When a surface Zr atom (bonded to 7 O, and to F of the adsorbate; 1.5 Å below the adsorbate-free surface's top heavy atom) beside intact adsorbed HF on surface-hydroxylated m-ZrO2(-111) (4.5 OH_br/nm²) (areal coverage of 0.75 per square nanometer) is calculated with r2SCAN ΔSCF on r2SCAN+rVV10 geometries (remark: its lab check passed, but had no case like this; its calibration, in a metal, may not carry over; at best metastable, as a reacted form is lower; less sure for a transition metal in a compound), the binding energy Eb of the zirconium 3d5/2 level with respect to the vacuum level of the surface without adsorbates (calibrated to one measured line) is 186.48 eV.